monoclinic Sr<sub>2</sub>LuInTe<sub>4</sub> in #10 (at 2 GPa) was studied in DFT-r2SCAN, where its maximum first-shell In–neighbour separation r<sub>max</sub> equals 3.236 Å and its (V − V<sub>0</sub>)/V<sub>0</sub> equals -4.818 %. tetragonal InSnP in #107 was studied in PET-OMat-S (machine-learned potential), where its heat of formation equals 0.13 eV atom⁻¹. Within DFT-r2SCAN, trigonal MgHg<sub>3</sub>S<sub>3</sub>Te in #156 is found to have a volumetric mass density of 6.423 g/cm^3, a mean nearest-neighbour distance of 2.572 Å, a lattice parameter a of 4.267 Å, a lattice constant c of 27.87 Å and a mean distance d<sub>avg</sub> of the 4 nearest atoms from the Hg site of 2.642 Å. Within PBEsol+DMFT, tetragonal Pt<sub>5</sub>Ni<sub>4</sub>Co in #123 ([110]–[001] shear strain: +3.6%) is found to have a largest local d moment surviving at long times in the paramagnet of 1.226 μB, a maximum short-time (τ = 0) d-shell moment of 1.774 μB and a QP mass enhancement of 1.914.